Simulation summary

Cl/NH-terminated β-Si<sub>3</sub>N<sub>4</sub>(0001) (6.0 Cl/nm², 6.0 NH/nm²), etch step Cl2(g) → Cl (near the surface, with no covalent bond to it) + Cl (on the site's own Si), with the surface's Si-Cl parted, which frees Cl, where Cl isn't free, but shares its unpaired electron with Cl, 2.6 Å away (the first reaction of Cl2 near the Si-N back bond (to *N) of (*N)2(*NH)SiCl), 1.50 nm² cell by r²SCAN+rVV10 (remark: its electronic state is in doubt) => Cl-Cl interatomic distance at the saddle point, a bond the reaction breaks 3.56 Å, lower bound on the imaginary-mode wavenumber of the transition state 78 cm⁻¹